DFT results

Calculations on SnSi11 (space group P3m1, trigonal) (in the GeSi11 lattice) with HSE06 yield a calculated band gap of 0.0 eV.